compound & system & functional & remark & common logarithm of the rate coefficient for the reverse process (per second) at 250 °C & base-10 logarithm of the reactive sticking coefficient, 250 °C \\
\hline
TiN(111), with a full layer of F in the places of the next N & reaction MoOCl4 → MoCl4* + O* (in which further bonds part too), 0.93 nm² cell, gas at 10 Pa & transition-state theory on r2SCAN+rVV10 & this method missed its lab check on sticking probabilities; a structure isn't fully relaxed; its electronic state is in doubt; other bonds change too; the path was followed in a higher electronic state; the saddle may be that of another motion & -4.8 & 0.0 \\